Formula, Space group, System, Method, Work function [eV]
Ag₂Zn₂F₇, Fd3̄m, "(100) slab, 2 F (out of 5 F) termination above F", r2SCAN, 6.93
Pr5Sn3, P63/mcm, "(0001) surface, ending in Pr3Sn3 over 2 Pr", r2SCAN, 3.45
CeCo₂Ge₂, I4/mmm, "(001) slab, Ce termination above Ge", r2SCAN, 2.00
TiNbC, P3m1, "(0001) slab, Nb termination above C", r2SCAN, 4.59
ZnMn2Te4, Fd-3m, "(100) surface, ending in Zn over 2 Te", r²SCAN+rVV10, 5.19
Mn₂VGa, Fm3̄m, "(111) slab, V termination above Mn", r2SCAN, 3.80
UCuGa, P6₃/mmc, "(0001) slab, a half-occupied layer of U termination above CuGa", r2SCAN, 2.88
Ti2SnC MAX phase, P63/mmc, "(10-11) surface, ending in Sn over Ti and C", r2SCAN, 4.01
Sc₉Al₃N₂, P3̄m1, "(101̄1) slab, Sc₃Al₃ termination above Sc₆N₂", r2SCAN, 3.29
Y8CoIn3, P63mc, "(10-11) surface, ending in Co over YIn", r2SCAN, 3.47
TaFeGe, Pnma, "(100) slab, Ta termination above Fe", r2SCAN, 3.83
Co₂NbGa, Fm3̄m, "(100) slab, a half-occupied layer of Co termination above NbGa", r2SCAN, 4.14